{"formula": "KBa2CrCl8", "sg": "P-1, #2", "xc": "HSE06", "theoretical band gap [eV]": 3.59}
{"formula": "VNi6Sb", "sg": "P4/mmm", "xc": "r2SCAN", "theoretical band gap [eV]": 0.00}
{"formula": "Ag2TcO2F4", "sg": "C2/m, #12", "xc": "r2SCAN", "theoretical band gap [eV]": 0.89}
{"formula": "Li2SrNpSe4", "sg": "P2/m, #10", "xc": "HSE06", "theoretical band gap [eV]": 1.81}
{"formula": "C12H17NO2S4", "sg": "P-1", "xc": "HSE06", "theoretical band gap [eV]": 4.50}
{"formula": "AgAsS2", "sg": "P21", "xc": "HSE06", "theoretical band gap [eV]": 1.73, "lab value": "AgAsS2 (phase not stated): band gap 2.08 eV (295 K, indirect, polarization perpendicular to crystal axis, indirect absorption edge)"}
{"formula": "thallium fluorosilicate (Tl2SiF6)", "sg": "Fm-3m, #225", "xc": "HSE06", "theoretical band gap [eV]": 6.12}
{"formula": "Ti5In4", "sg": "I4/mmm, #139", "xc": "r2SCAN", "theoretical band gap [eV]": 0.00}
{"formula": "NiHfF6", "sg": "R-3, #148", "xc": "HSE06", "theoretical band gap [eV]": 6.60}
{"formula": "Sr3Co2IrO9", "sg": "C2, #5", "xc": "HSE06", "theoretical band gap [eV]": 1.63}
{"formula": "KCuIrBr6", "sg": "C2, #5", "xc": "HSE06", "theoretical band gap [eV]": 1.40}
{"formula": "A-site-ordered perovskite LaCu3Ru4O12", "xc": "HSE06", "theoretical band gap [eV]": 0.00}
{"formula": "Cs2PuI5Cl", "sg": "I4mm, #107", "xc": "HSE06", "theoretical band gap [eV]": 1.31}
{"formula": "Cs2NbI4Cl2", "sg": "I4/mmm, #139", "xc": "HSE06", "theoretical band gap [eV]": 1.63}
{"formula": "C12H14CoN4O6", "sg": "P-1, #2", "xc": "HSE06", "theoretical band gap [eV]": 3.17}
{"formula": "Y3Mn2Sb3O14", "sg": "R-3m, #166", "xc": "HSE06", "theoretical band gap [eV]": 2.53}